CeAgKBr6 (space group P-31c, no. 163) by r²SCAN+rVV10 → principal EFG component Vzz at the Br site -9.03 ×10²¹ V/m², EFG asymmetry parameter η at the Br site 0.16, Br quadrupolar coupling constant CQ (absolute value) 67.4 MHz, highest NQR transition frequency for Br 33.8 MHz
Ni6InTe2 (space group I4mm) by r2SCAN → distance between the nearest nickel and tellurium atoms 2.46 Å, minimum Ni–Ni interatomic distance 2.61 Å, distance between the nearest nickel and indium atoms 2.62 Å
MgNiTe2O6 (space group C2/c, no. 15) by r²SCAN+U → distance between the nearest tellurium and oxygen atoms 1.87 Å, distance between the nearest magnesium and oxygen atoms 2.02 Å, distance between the nearest nickel and oxygen atoms 2.08 Å
SnP2O7 (space group Pa-3, no. 205) by r2SCAN → tin 5s occupation number per atom 0.5, VBM-referenced center of mass of the occupied Sn 5s partial DOS -8.92 eV, tin 5p occupation number per atom 0.9, VBM-referenced center of mass of the occupied Sn 5p partial DOS -6.03 eV, phosphorus 3p occupation number per atom 1.1, VBM-referenced center of mass of the occupied P 3p partial DOS -5.44 eV
InCuEr (space group P-62m, no. 189) by r2SCAN (remark: metallic, and in good metals electrons carry most of the heat) → K/G 1.90, longitudinal acoustic velocity 3.97 km s⁻¹, shear sound velocity 2.21 km s⁻¹, mean sound speed 2.46 km s⁻¹, θ_Debye 269 K, amorphous limit of the lattice thermal conductivity 0.63 W/m-K
Sr2PtGe3 (space group Fmmm) by r2SCAN → platinum 5d occupation number per atom 9.2, centre of gravity of the occupied Pt 5d states with respect to the Fermi energy -3.22 eV, germanium 4s occupation number per atom 1.5, centre of gravity of the occupied Ge 4s states with respect to the Fermi energy -8.62 eV, germanium 4p occupation number per atom 3.2, centre of gravity of the occupied Ge 4p states with respect to the Fermi energy -2.74 eV
Ga2Zn2Ag4Mg (space group C2/m, no. 12) by r2SCAN → interband imaginary permittivity ε″ at 0.5 eV 89, interband imaginary permittivity ε″ at 0.75 eV 68, interband imaginary permittivity ε″ at 1 eV 55, interband imaginary permittivity ε″ at 1.25 eV 45, interband imaginary permittivity ε″ at 1.5 eV 37, interband imaginary permittivity ε″ at 2 eV 24
IrK2Br4F2 (space group C2/m, no. 12) by r²SCAN+rVV10 → E_f -1.5 eV per atom
FeNi5Ir6 (space group Immm) by r2SCAN → magnetisation μ0M 0.13 T, spin polarization at EF 6 %
NbEuCeSrO6 (space group P-1, no. 2) by r²SCAN+U → net spin moment 0.8 Bohr magnetons per atom
Sn3Lu5O (space group P63/mcm, no. 193) by r2SCAN → Lu 5d partial density of states at the Fermi level per eV per Lu atom 0.47, Lu 4f partial density of states at the Fermi level per eV per Lu atom 0.001, Sn 5s partial density of states at the Fermi level per eV per Sn atom 0.004, Sn 5p partial density of states at the Fermi level per eV per Sn atom 0.052, O 2p partial density of states at the Fermi level per eV per O atom 0.034
K3RbP2O7 (space group C2221, no. 20) by r2SCAN → average electron effective mass 0.58 m0